Computed values

Compound	Symmetry	Case	Functional	Remark	Result
phosphosilicate glass with one P to eight Si (modelled as Si32P4O74)	-	reaction P-O + H2 → P-H + H-O of one molecule with one P-O bond, at one 1.59 Å bond picked as typical, with the attacked P bonded to 4 O, and the leaving O to 2 P at an angle of 133° to the bond	r2SCAN on r2SCAN+rVV10 geometries	not checked against measurements; the glass is a bond-switching model	encounter complex energy relative to the infinitely separated molecule and glass 0.01 eV
tetragonal HfO₂:Gd,Ta (P42/nmc, 3.12% Gd and 3.12% Ta relative to all cations)	-	stress-free, one quasi-random Hf30GdTaO64 cell	DFT-LDA	the same calculation in r2SCAN+rVV10 missed its lab check	energy difference from the polar Pca2_1 phase, E − E(Pca2_1) 60.2 meV per formula unit
isolated neutral B–Ge diatomic system	-	lowest electronic state found, relative to the separate atoms	scalar-relativistic Hartree-Fock	not checked against measurements	pair potential V(r) at r = 0.8 Å 72.96 eV; pair potential V(r) at r = 0.9 Å 47.47 eV; pair potential V(r) at r = 1 Å 31.50 eV; pair potential V(r) at r = 1.1 Å 20.96 eV; pair potential V(r) at r = 1.2 Å 13.54 eV; pair potential V(r) at r = 1.3 Å 8.151 eV
In(acac)3 adsorbed on bare wurtzite ZnO(10-10)	-	coverage 0.54 per nm², intact	r2SCAN+rVV10	not checked against measurements; partly dissociated, with a bond stretched by over 18%	E_slab+ads − E_slab − E_ads,free -4.12 eV
gaseous GeCl3(dmae)	-	dmae: 2-dimethylaminoethoxo	PBE0-D3(BJ)	-	smallest Ge-Cl interatomic distance, central atom to ligand 2.161 Å; d_max(Ge-Cl), center to ligand 2.172 Å; Ge-O bond distance, center to ligand 1.774 Å; Ge-N bond distance, center to ligand 2.324 Å; partial charge on the central Ge from IAO population analysis 1.14 e; QTAIM charge on the central Ge 2.11 e
layered hexagonal GaN doped with 50 cat% Sc, held flat	-	clamped to the wurtzite phase's (0001) plane at +3% biaxial strain, one quasi-random Ga24Sc24N48 cell	HSE06 on r2SCAN+rVV10 geometries	not checked against measurements	anion-aligned VBM shift from the wurtzite film 0.38 eV; conduction band minimum relative to that of the wurtzite film, aligned at the anions -0.30 eV
substitutional Y at the Si site in an amorphous SiO₂ stack between Ru(0001) electrodes with 1.1 extra O/nm²	-	2.6 Å from the electrode's outer plane at interface 1, at a site bonded to 4 O, 10.5×10¹³ per cm²	LAK	one site in one model; far spins add noise; not checked against measurements	formation energy at the electrode's Fermi level (against hcp Y and Si) -1.45 eV
wurtzite BeO	-	H interstitial defect (Hᵢ), in its lowest form at each charge	DD-r2SCAN	not checked against measurements	lowest principal elastic dipole moment at charge -1 and EF = Ev (positive sign: defect expands the lattice) 8.9 eV; median eigenvalue of Pij for q = -1 and EF = Ev (positive = lattice expansion) 10.3 eV; maximum eigenvalue of the elastic dipole tensor Pij for q = -1 and EF = E_VBM (positive = expansive) 10.3 eV
non-crystalline SiO₂ with 4.1 surface OH groups per square nanometer	-	reaction O-[C5H13O2Si]* + Hf(MeCp)2Me(OMe) → O-Hf(MeCp)2(OMe)* + [C5H13O2Si]Me (Hf(MeCp)2Me(OMe) = methoxo(methyl)bis(methylcyclopentadienyl)hafnium) at a full inhibitor layer of trimethoxy(propyl)silane (bound by Si(nPr)(OMe)3 + H* → SiC5H13O2* + CH4O; 2.8 per nm²), less one molecule per cell,, 1.45 nm² cell	ωB97M-V//r2SCAN+rVV10	not checked against measurements; one patch of a glass that a learned potential made; the separated products may be too high; the slab has a lower form	reaction energy from the separated reactants to the separated products -0.55 eV
gas-phase dissociative electron attachment e⁻ + TiCl(NMe2)2 → TiCl(NMe2)⁻ + NMe2	-	-	B2GP-PLYP-D3(BJ)//ωB97X-D3(BJ)	not checked against measurements; a ground state's spin is unsure; spin-contaminated	thermochemical reaction threshold ΔE(0 K) 3.09 eV
indium zinc oxide (amorphous, 1 In per 5 Zn)	-	Zn atom (bonded to 4 O at 1.89 to 2.01 Å), defect-free, quenched sample 2	HSE06 on r2SCAN geometries	such values missed their lab check; a learned potential made the glass	nuclear quadrupole coupling constant C_Q of ⁶⁷Zn -22.9 MHz
ZrSiO₄	I4₁/amd	missing O atom (VO), charge -1, spin 1/2, about Cs symmetry, nucleus: Zr with 7 O at 2.21 to 2.37 Å, with the most spin	PBEsol on HSE06 geometries	-	Voronoi atomic spin population ρ 0.485 electrons
gaseous Sc(SiH3)3	-	name: tris(silyl)scandium	binary-encounter-Bethe (BEB) theory on Hartree-Fock orbitals with an ωB97M-V threshold	not checked against measurements; Hartree-Fock's electronic state may differ from DFT's	electron collisional ionisation rate coefficient in a Maxwellian plasma with kT_e = 2 eV 9.9e-16 m³/s; electron collisional ionisation rate coefficient in a Maxwellian plasma with kT_e = 3 eV 6.6e-15 m³/s; electron collisional ionisation rate coefficient in a Maxwellian plasma with kT_e = 5 eV 3.6e-14 m³/s; electron collisional ionisation rate coefficient in a Maxwellian plasma with kT_e = 10 eV 1.6e-13 m³/s
F⁻ + Co(CO)⁺ ion-pair channel of gas-phase CoF(CO) under electron impact	-	-	B2GP-PLYP-D3(BJ)//ωB97X-D3(BJ)	not checked against measurements	thermochemical reaction threshold ΔE(0 K) 9.10 eV
rock-salt MgO	-	B interstitial defect (Bᵢ), with the pure elements as reservoirs	HSE06 hybrid DFT	a lower state may be missing; not checked against measurements	defect formation energy with EF halfway between the VBM and CBM 3.98 eV; most stable charge state with the Fermi level at midgap 3 e; formation energy E_f of the defect with charge +3 for a Fermi level at the top of the valence band -5.83 eV; formation energy E_f of the defect with charge 0 for a Fermi level at the top of the valence band 8.00 eV; formation energy E_f of the defect with charge -1 for a Fermi level at the top of the valence band 13.25 eV
Si dangling bond (backed by three O) with P in place of the Si near the interface of SiO2 on Si(001)	-	3.1 Å into the amorphous SiO2 from interface 1	HISS	one site in one model; not checked against measurements	passivation reaction energy (negative if exothermic) exchanging atoms with black P and Si (Fermi level at mid-gap of Si) 0.77 eV
CoSi2	Fm-3m	free-standing 0.75 nm thick (110) film, 4 atomic layers, with 5 O atoms/nm² adsorbed in an ordered layer on the top face	RPBE on rescaled r2SCAN geometries	-	density of states at the Fermi energy per conductor atom 0.556 states/(eV atom)
the gas-phase abstraction GaF3 + H → GaF2 + HF	-	-	CCSD(T)//ωB97X-D3(BJ)	the same calculation in ωB97M-V missed its lab check on activation energies; its basis overbinds saddles with such heavy atoms, so the barrier is probably too low	activation enthalpy at 298 K relative to the separated reactants on the doublet surface 35.3 kJ mol⁻¹
the gas-phase dissociation BH2(CF3)⁺ → BH(CF3)⁺ + H	-	-	ωB97M-V//ωB97X-D3(BJ)	not checked against measurements	0 K dissociation energy 1.80 eV
amorphous In-Ga oxide (In:Ga = 3:1)	-	O atom (bonded to 2 In and 1 Ga; to 3 In and 1 Ga without the defect; 2.83 Å from the defect) at interstitial H (charge -1; as H on metal; nearest metals In at 1.9 Å, In at 2.0 Å, Ga at 2.8 Å, Ga at 3.2 Å and In at 3.4 Å)	r2SCAN meta-GGA	such values missed their lab check; a learned potential made the glass; usually not the lowest form at this charge	nuclear quadrupole coupling constant C_Q of ¹⁷O 5.42 MHz; quadrupolar asymmetry 0.30
amorphous TiO₂ slab with a coverage of 4.1 OH nm⁻², holding the O-Ru(PhEt)(Et-chd·H)* complex from addition of Ru(PhEt)(Et-chd) to O-H*	-	reaction Ru(PhEt)(Et-chd·H)* + H2 → Ru(Et-chd·H)(H2)* + PhEt (with the co-reactant's H-H bond parted), 1.46 nm² cell, gas at 10 Pa	transition-state theory on r2SCAN+rVV10	not checked against measurements; a lower path may exist; from a constrained structure, not a true saddle; one patch of a glass that a learned potential made; the precursor's own reaction is doubtful; with estimated vibrations	Arrhenius activation energy Ea with the adsorbed state as initial state, T = 250 °C 0.47 eV; log10 of the frequency factor for reaction of the adsorbed molecule in s⁻¹ at 250 °C 11.6; log10 k_fwd (k_fwd in s⁻¹, adsorbed reactant) at 250 °C 7.1; log10 of the fraction of impinging molecules that react at 250 °C -6.0
Ta	Im-3m	Os on Ta's site at the coherent twin boundary on (112), after sliding sideways from the ideal structure	r2SCAN meta-GGA	-	Q_Bader(Os), site nearest the fault plane -1.83 e; nearest-neighbor distance of Os on the site nearest the fault plane 2.73 Å; net atomic charge of Os from Bader analysis, far from the fault -1.89 e; shortest bond length of Os in the bulk-like region away from the fault 2.792 Å; relaxation volume far from the fault -5.4 Å3
Sc/Nb co-doped orthorhombic Pbcn HfO₂ with 3.12% Sc and 3.12% Nb on the cation sites	-	stress-free, one quasi-random Hf30ScNbO64 cell	r2SCAN+rVV10	-	ECN(Sc) 5.9; average bond length lav of Sc 2.106 Å; ECN(Hf) 5.8; average bond length lav of Hf 2.080 Å; ECN(Nb) 5.7; average bond length lav of Nb 1.985 Å
bixbyite In₂O₃	Ia-3	missing In atom (VIn), charge -2, spin 1/2, on the In site with 6 O at a mean 2.19 Å, about C1 symmetry, nucleus: In with 6 O at 2.07 to 2.28 Å, 2.28 Å from the atom with the most spin	HSE06 hybrid DFT	this charge is never the stable one; the isotropic part lacks core polarization	A(¹¹⁵In) principal value (smallest in magnitude) -115 MHz; indium-115 hyperfine tensor eigenvalue with the second-largest absolute value -117 MHz; largest-magnitude principal value of the ¹¹⁵In hyperfine tensor -120 MHz
amorphous In-Ga-Zn-O (In:Ga:Zn = 2:2:1)	-	Zn atom (bonded to 5 O at 1.94 to 2.08 Å), defect-free, quenched sample 7	r2SCAN with semicore states	such values missed their lab check; a learned potential made the glass	nuclear quadrupole coupling constant C_Q of ⁶⁷Zn 19.6 MHz
w-AlN	-	Os atom occupying an Al lattice site (OsAl), in its lowest form at each charge	DD-r2SCAN	not checked against measurements	lowest principal value of the force dipole tensor at defect charge q = 0 (positive when it dilates the crystal) -0.2 eV; second-largest principal component of the elastic dipole tensor for charge state 0 (positive if the defect expands the lattice) 7.6 eV; elastic dipole tensor, max. principal value (q = 0, > 0 for expansion) 13.4 eV
O at the Σ11 (113)[1-10] symmetric tilt grain boundary in fcc Cu	-	one solute atom per 0.85 nm²	r2SCAN meta-GGA	not checked against measurements	ΔE_seg,FS from interstitial bulk Cu, minimum-energy site on either fracture surface, negative if bound -1.95 eV
the gas-phase ligand exchange SiBr4 + Zn(C2H5)2 → SiBr3CH2CH3 + Zn(C2H5)Br	-	-	ωB97X-D3(BJ)	-	ΔS‡(298 K, 1 bar) relative to separated reactants on the singlet surface -183.7 J/(mol K); vibrational zero-point component of Δ‡H on the singlet PES referenced to the separated reactants 2.9 kJ mol⁻¹
amorphous InGaZnO₄ cooled from the melt at 270 K/ps	-	O atom (bonded to 3 Ga; 2.89 Å from the defect) at an O vacancy holding one H (charge -1; as H on metal; the missing O was bonded to 2 In and 1 Ga; nearest metals Zn at 1.5 Å, In at 1.9 Å, Zn at 2.1 Å, Zn at 2.6 Å and Ga at 3.0 Å)	r2SCAN meta-GGA	not checked against measurements; a learned potential made the glass; metals trap two of the electrons, and in HSE06 such forms are almost never as stable as charge +1; includes a lasting rearrangement of the glass; without the cell's charged background, about 0.2 eV higher per unit of positive charge; with the core hole its sign may differ	initial-state O 1s core-level shift (CLS) from the mean O binding energy in the defect-free film 0.25 eV; initial-state ΔBE(O 1s) vs. the same atom without the defect 0.15 eV
Al	Fm-3m	Fe solute atom at an Al lattice site, coherent TB on (111),	r2SCAN meta-GGA	not checked against measurements; the reference site may not be converged	segregation energy at the site closest to the fault plane (negative = bound) 0.013 eV; segregation energy at the lowest-energy site near the fault (negative = bound) 0.005 eV
an isolated pair of neutral K and Mo atoms	-	lowest electronic state found, classical scattering by the repulsive part of the potential, by centre-of-mass energy	scalar-relativistic Hartree-Fock	not checked against measurements	diffusion cross-section Q⁽¹⁾ at E = 100 eV 4.26 Å²; diffusion cross-section Q⁽¹⁾ at E = 300 eV 2.50 Å²; diffusion cross-section Q⁽¹⁾ at E = 1000 eV 1.29 Å²; diffusion cross-section Q⁽¹⁾ at E = 3000 eV 0.623 Å²
conversion of SiHF₂(SiH₃) and H₂O to SiHF₂(OH) and SiH₄ in an aqueous medium	-	undissociated molecules at 1 mol/L in pure water, no explicit solvent	PBE0-D3(BJ)/SMD//B3LYP-D4	checked against only a few measurements	ΔG of reaction (25 °C) -116.3 kJ mol⁻¹